DFT results

* rock-salt MgO, Sc(Mg)-B(Mg) associate, charge +1, spin 1/2, about Cs symmetry, nucleus: Mg with 6 O at 2.04 to 2.12 Å and 1 B at 2.53 Å, 2.53 Å from the atom with the most spin: DD-PBE0 on HSE06 geometries (remark: the isotropic part lacks core polarization) isotropic part of the ²⁵Mg hyperfine tensor -3.09 MHz, anisotropic ²⁵Mg hyperfine coupling constant b (A∥ = a + 2b) -0.15 MHz